DFT results

Task: estimate the DFT-LDA result for CaMnSO2 in P4/mmm (at 4 GPa).
Answer: lattice constant a 3.680 Å, lattice constant c 4.568 Å, density 4.270 g/cm³, mean distance to the nearest neighbour 2.081 Å, shortest distance from Mn to its first shell of neighbours 1.840 Å and longest distance from Mn to its first shell of neighbours 1.840 Å

Q: What does WC give for Sr<sub>2</sub>ScNbO<sub>6</sub> in Amm2 (+3% biaxial strain in (010), no Poisson relaxation)?
A: The calculated smallest direct gap is 1.881 eV.

Task: estimate the GGA-PBEsol result for AuPO<sub>2</sub> in R-3m.
Answer: energy of formation -0.34 eV per atom

Task: estimate the r²SCAN result for Sr<sub>2</sub>ZrTiO<sub>6</sub> in P4/mmm (remark: doubtful).
Answer: hole mass (harmonic mean over directions) 1.290 m_e

Task: estimate the GGA-PBE result for Ba<sub>2</sub>ZrTiO<sub>6</sub> in Fm-3m.
Answer: energy of formation -3.31 eV per atom

Task: estimate the SCAN result for tetragonal CeHfN₂ in P4/mmm.
Answer: calculated band gap 0.00 eV

Task: estimate the HSE06@PBE result for Hf<sub>4</sub>SnGeSi<sub>2</sub>O<sub>16</sub> in P-4m2 (+1.6% [001] uniaxial strain).
Answer: calculated band gap 5.38 eV

Task: estimate the MACE-MPA-0 (machine-learned potential) result for AgScPBr in R3m.
Answer: energy of formation -0.98 eV per atom